DFT results

IrAsI (P3m1), sheet, 1-layer slab / optB88-vdW / N(E) within ~0.2 eV of EF 0.898 states/eV per atom
Pb2SSe (P4/mmm), (110) surface, 12.0 Å film / GGA-PBEsol / IP 4.42 eV